Computed values

transition-state theory on HSE06-D3(BJ)//r2SCAN+rVV10 gives the reaction O-[C4H12NSi]* + Ru(acac)3 → O-Ru(acac)2* + [C4H12NSi]acac (Ru(acac)3 = tris(acetylacetonato)ruthenium) at a full inhibitor layer of bis(dimethylamino)dimethylsilane (bound by SiMe2(NMe2)2 + H* → SiC4H12N* + C2H7N; 2.1 per nm²) on amorphous SiO₂ surface bearing 4.1 OH groups per nm² (surface cell area 1.45 nm², p = 10 Pa) (remark: not checked against measurements; a higher saddle may lie on the way; crowded by its periodic images; one patch of a glass that a learned potential made; the slab has a lower form; with estimated vibrations) a log10 of the rate constant of the reaction from the adsorbed state in s⁻¹ (250 °C) of -26.9.